Simulation summary

Q: What does MEAM (force field) give for intermetallic MnFe2CoNi2(110) surface (space group P4mm) (3.5 Å slab)?
A: The surface energy is 2.0 J/m^2.

Task: estimate the HISS+SOC result for a (100) slab of lanthanum nickel silicide La2Ni3Si2 (space group C2/m) (9.5 Å slab).
Answer: density of states N(E) averaged over approximately EF ± 0.2 eV 0.476 states/eV per atom

Q: What does LAK give for HfVTa4Si4 (space group P4/m) (remark: doubtful: it includes the strain energy of another functional's geometry)?
A: The mixing energy relative to VTa2Si2 and HfTa2Si2 in the P4/mbm structure is 27.47 meV/atom.

Task: estimate the PET-MAD-S 1.6 (machine-learned potential) result for the (100) surface of BaNiO2 (space group Cmcm) (8.4 Å film).
Answer: surface energy 1.4 J/m^2

Q: What does DFT (LDA) give for neutral antisite gallium on the aluminum sublattice in intermetallic CaGa3Al (space group I4mm) (supercell size: 25 atoms)?
A: The density of states N(E) averaged over approximately EF ± 0.4 eV is 0.237 states/eV per atom.

Q: What does hybrid DFT (HSE06) give for a neutral vacant selenium site in Pt2S2SeTe (space group P2/m) (supercell size: 24 atoms)?
A: The density of states N(E) averaged over approximately EF ± 0.4 eV is 0.236 states/eV per atom.

Q: What does rev-vdW-DF2 give for a neutral vacant lithium site in ordered K0.5Li0.5Br (space group Cmcm) (supercell size: 32 atoms) (remark: doubtful)?
A: The total magnetic moment per cell is 0.499 μ_B and the largest local magnetic moment (spin contribution) is 0.099 μ_B.

Task: estimate the DFT-PBEsol result for copper(II) tantalate (space group P-1) (remark: doubtful: the cells may differ in a second way, such as a distortion that only some of them made, so their differences needn't come from the stated change).
Answer: atomic volume 12 Å^3/atom

Task: estimate the vdW-DF2 result for In4P2AsSb(11-20) surface (space group P3m1) (4.3 Å slab).
Answer: VBM depth below vacuum 5.6 eV

Q: What does DFT-PBEsol give for a (11-20) slab of uranium vanadium oxide UV2O6 (space group P-31m) (9.9 Å slab) (remark: doubtful)?
A: The density of states N(E) averaged over approximately EF ± 0.2 eV is 0.795 states/eV per atom and the spin polarisation near the Fermi level is 99.03 %.

Task: estimate the optB86b-vdW result for the potassium lithium rhodium oxide K2Li2RhO4 (space group C2/m).
Answer: largest local magnetic moment (spin contribution) 0.586 μ_B

Q: What does DFT (r2SCAN) give for Sn substituting for Si in MgLaPdSi2 (space group I-4m2) (1 in 10)?
A: The ΔE_sub is 0.4 eV.

Q: What does DFT-PBEsol give for a thin film exposing the (100) face of intermetallic PdAu (thickness ≈ 9 Å, indexed as {0001} in the underlying hexagonal cell, Ag substituted for the outermost Au)?
A: The average nearest-neighbor distance is 2.771 Å, the geometric thickness (center to center of the outermost atoms) is 7.032 Å and the nearest-neighbour distance from a substitution site to the rest of the slab is 2.780 Å.

Q: What does MACE-MPA-0 (machine-learned potential) give for the lanthanum platinum silicide LaPtSi (space group Fdd2)?
A: The atomic volume is 23 Å^3/atom.

Q: What does DFT (r2SCAN) give for an atomically thin sheet of SnTeS4?
A: The lattice parameter along the a axis is 3.736 Å, the lattice constant b is 6.504 Å and the geometric thickness (center to center of the outermost atoms) is 3.034 Å.

Task: estimate the DFT (r2SCAN) result for intermetallic Ti8Fe3CoIn4 (space group P1).
Answer: ΔEf -0.2 eV per atom